According to PBE+U, As$_2$FeLi$_2$MnO$_8$ (space group Pmc2$_1$, no. 26) (remark: not the ground state; doubtful: it includes the strain energy of another functional's geometry) has a mixing energy relative to LiMnAsO$_4$ and LiFeAsO$_4$ in the Pnma structure of 0.995 meV/atom.